compound	symmetry	functional	result
CaPtBr5	C2/c, #15	r2SCAN+rVV10	states at Fermi level with spin-orbit coupling 0.11 per eV per atom
Au6Zn2Al	C2/m, #12	r2SCAN meta-GGA	states at Fermi level with spin-orbit coupling 0.20 per eV per atom
BiMo2S2	P21/m	r2SCAN meta-GGA	states at Fermi level with spin-orbit coupling 0.40 per eV per atom
GdPdTl	P-62m	r2SCAN meta-GGA	states at Fermi level with spin-orbit coupling 0.53 per eV per atom
PaPt6In	P4/mmm, #123	r2SCAN meta-GGA	states at Fermi level with spin-orbit coupling 0.05 per eV per atom
La2Rh2Ir5	R-3m, #166	r2SCAN meta-GGA	states at Fermi level with spin-orbit coupling 0.87 per eV per atom; cohesive energy with spin-orbit coupling 6.12 eV/atom
Sc5MgAu4	P4/mmm, #123	r2SCAN meta-GGA	states at Fermi level with spin-orbit coupling 0.69 per eV per atom
La10Sb3Te3	P-62m, #189	r2SCAN+rVV10	states at Fermi level with spin-orbit coupling 0.70 per eV per atom